Computed values

TaWS$_4$, 2D sheet | r²SCAN | WF: 6.0 eV
PdHg, (110)-oriented film, ca. 11 Å thick, outermost mercury exchanged for iron | PBE | WF: 4.3 eV
Th$_3$B$_2$C$_3$(110) surface (space group No. 10), d$_{slab}$ = 10.4 Å | r²SCAN | WF: 2.5 eV
TiMoC(11-20) surface (space group No. 156), d$_{slab}$ = 6.0 Å | PBE | WF: 3.5 eV